First-principles data

When a H–B defect pair (H_i–B_Si) in Si (elemental silicon) (charge 0, atom: Si with 1 H at 1.61 Å, 3 Si at 2.34 Å and 1 B at 2.95 Å, 1.6 Å from the defect) is calculated with r2SCAN ΔSCF (remark: such values missed their lab check; one k-point can split like atoms by about 0.3 eV; the frozen core may make Si's shifts 10 to 20% too large), the initial-state contribution to the Si 2p core-level shift relative to the perfect crystal is 0.75 eV and the ΔE_B(Si 2p) due to final-state effects (vs. the pristine host) is -0.06 eV.

We ran r2SCAN+rVV10//rev-vdW-DF2 on RuH(PF3)4 adsorbed on the Ru(0001) surface (remark: the same calculation in rev-vdW-DF2 missed its lab check; a bond is so stretched that an adsorbate may be little more than its pieces; some starts fell apart, so it may be short-lived) and found that its formation energy taking Ru(s), HF(g), PH3(g) and H2(g) as the reference states is -11.50 eV.